Calculated properties

formula & space group & case & method & formation energy from the elements [eV/atom] \\
\hline
KAgRe2O8 & I-4 & - & r2SCAN+rVV10 & -1.73 \\
PbGe2Se2 & P-3m1 & - & r2SCAN+rVV10 & -0.26 \\
CaHf3S6 & C2/m & - & DFT-PBEsol & -1.76 \\
LuAg2ScO4 & P2/m & - & DFT-r2SCAN & -2.47 \\
LiMg2In2 & R-3m & no spin & DFT-r2SCAN & -0.11 \\
ScNbTe2 & P63/mmc & no spin & r2SCAN+rVV10 & -0.73 \\
Ba3PtHg & I4mm & - & DFT-r2SCAN & -0.58 \\
Ag4AlO2 & R-3m & - & DFT-r2SCAN & -1.23 \\